Simulation summary

We ran r2SCAN+rVV10 on the reaction SiCl2(g) + CH3* → CH2(SiHCl2)* (insertion in a surface bond) at a surface Si atom on otherwise H-capped (112̄0) surface of the 4H polytype of SiC (H adsorbed on a neighboring C atom, simulation cell of 1.07 nm²) (remark: charges from the smooth valence density) and found that its q_Bader of the atoms that came from the gas, at the transition state is 0.54 e and its Σq_Bader over the gas-derived atoms, products adsorbed is 1.27 e.